DFT-PBEsol gives monoclinic HgZn3S3Te (space group No. 8) (+1.5% strain along [001], no Poisson relaxation) a computed E_gap of 0.00 eV.
AM05 gives B2 MgPd an average DOS within approximately ±0.2 eV of the Fermi level of 0.412 states/eV per atom.
DFT-PBEsol gives orthorhombic RuAsP (space group No. 31) (-0.75% strain applied along the [001] axis) a computed min. direct gap of 0.862 eV.
PET-OMAD-S (machine-learned potential) predicts that rhombohedral HfZrC2 (space group No. 166) ((11-20) plane strained biaxially by +0.8%) has an atomic volume of 12.6 Å³/atom.
SevenNet-l3i5 (machine-learned potential) predicts that trigonal MgZn2S2Se (space group No. 156) has a bulk modulus K of 61 GPa.
SevenNet-0 (machine-learned potential) predicts that hexagonal Hf5CuSn3 (space group No. 193) ((0001) plane strained biaxially by -1%) has a strain energy of 2.539 meV per atom and a mean in-plane stress σ∥ (positive = tensile) of -1.992 GPa.
DFT-PBEsol predicts that tetragonal CsRbSnI6 (space group No. 131) has an atomic volume of 42.3 Å³/atom.
DFT-PBEsol gives tetragonal CrFeCuIn (space group No. 99) (pressurized to 4 GPa) (remark: not the ground state) an average DOS within approximately ±0.2 eV of the Fermi level of 0.924 states/eV per atom, a mean carrier speed at the Fermi energy of 1.910 10⁵ m/s, a spin polarization near the Fermi level of -15.41 % and a largest local magnetic moment (spin contribution) of 2.583 Bohr magnetons.
PBE+D3(BJ) predicts that ReSSe (space group R3m) has an atomic volume of 17.8 Å³/atom.
SevenNet-0 (machine-learned potential) predicts that monoclinic MgCdZn2S4 (space group No. 8) has a lowest optical phonon frequency at Γ (imaginary shown as negative) of 59.39 cm-1.
MACE-MPA-0+D3(BJ) (machine-learned potential) gives tetragonal CaAl2ZrO6 (space group No. 123) a bulk modulus K of 200 GPa.
DFT-PBEsol gives tetragonal BaFe2HfO6 (space group No. 123) an average DOS within approximately ±0.2 eV of the Fermi level of 0.514 states/eV per atom, a spin polarization near the Fermi level of -62.10 % and a largest local magnetic moment (spin contribution) of 2.080 Bohr magnetons.
PET-OMat-S (machine-learned potential) gives rhombohedral Ge3Si (space group No. 160) ((0001) plane strained biaxially by -2.25%) a lowest optical phonon frequency at Γ (imaginary shown as negative) of 64.73 cm-1.
DFT-PBEsol predicts that trigonal Pb5HgSe5Te (space group No. 156) has a theoretical density of 6.993 g/cc, a mean distance to the closest neighbouring atom of 2.919 Å, a lattice parameter along the a axis of 5.162 Å, a cell length c of 18.10 Å and an average nearest-neighbor distance at the 4-coordinate Pb site of 2.981 Å.
DFT-PBE predicts that trigonal PtAu3Bi2Sn2 (space group No. 156) (pressurized to 0.5 GPa) has a computed E_gap of 0.00 eV.
PBE+D3(BJ) gives trigonal InGa3Se3S (space group No. 156) (+1% strain applied along the [0001] axis) (remark: without LO-TO splitting) a highest phonon wavenumber at q = 0 (without LO–TO splitting) of 300 cm-1.
DFT-HSE06 predicts that trigonal In4PAs3 (space group No. 156) has a computed E_gap of 0.41 eV.
HSEsol gives monoclinic Mg2InVO6 (space group No. 9) a computed E_gap of 3.54 eV.
MACE-MPA-0 (machine-learned potential) gives rhombohedral WCo3GeSi3 (space group No. 146) a lowest optical phonon frequency at Γ (imaginary shown as negative) of 114.0 cm-1.
WC gives tetragonal Fe3Co3Zn2C2 (space group No. 99) a magnetization M of 0.51 Bohr magnetons per atom.
DFT-PBEsol gives trigonal AlInGa2O6 (space group No. 164) ((0001) plane strained biaxially by +1%) an electron effective mass of 0.24 m_e.
DFT-PBEsol gives InMo3 (space group Fm-3m) an elastic stiffness c44 of 88.49 GPa and a Hill-averaged Poisson ratio of 0.413.
rev-vdW-DF2 predicts that hexagonal CdMgTe2 (space group No. 187) has an atomic volume of 35.8 Å³/atom.
HSE06@PBE gives hexagonal Be2LuN2Cl (space group No. 187) a computed E_gap of 2.17 eV.
DFT-PBEsol gives tetragonal MnAu2 (space group No. 139) ((001) plane strained biaxially by +1.6%) an average DOS within approximately ±0.2 eV of the Fermi level of 0.330 states/eV per atom, a mean carrier speed at the Fermi energy of 7.784 10⁵ m/s, a spin polarization near the Fermi level of -4.23 %, a largest local magnetic moment (spin contribution) of 3.708 Bohr magnetons, a strain energy of 3.388 meV per atom and a mean in-plane stress σ∥ (positive = tensile) of 2.238 GPa. Measurements on unstrained MnAu2 (tetragonal, I4/mmm) find an ordered moment of 3.04 μB (for Mn, 290 K).
PET-MAD-S 1.6 (machine-learned potential) gives hexagonal La2TiMoN4 (space group No. 187) a bulk modulus K of 188 GPa.
DFT-PBE predicts that TaW4GeSi9 (space group I4mm) (-1% biaxial strain in the (001) plane) has an atomic volume of 13.8 Å³/atom.
DFT-r2SCAN predicts that Pd8In3Sn (space group P-6m2) (at 8 GPa) has a lattice parameter along the a axis of 4.473 Å, a cell length c of 11.06 Å, a theoretical density of 11.39 g/cc, a mean distance to the closest neighbouring atom of 2.643 Å, a smallest first-neighbour distance of tin of 2.583 Å and a largest Sn–ligand distance in the first coordination shell of 2.929 Å.
revPBE predicts that WTeO6 (space group P4mm) (remark: doubtful) has a hole eff. mass (directional harmonic avg.) of 1.628 m_e.
GLLB-SC gives alpha-GeTe (space group No. 160) a computed min. direct gap of 0.819 eV.
DFT-PBEsol gives hexagonal CsLuS2 (space group No. 194) ((0001) plane strained biaxially by +3%) an ε⊥ (normal to the (0001) plane) of -1.643 %.
DFT-PBE gives tetragonal KLaTi2O6 (space group No. 123) (-2.4% (001) biaxial strain, out-of-plane dimension fixed) a mean distance to the closest neighbouring atom of 2.084 Å, a smallest first-neighbour distance of lanthanum of 2.642 Å and a largest La–ligand distance in the first coordination shell of 2.715 Å.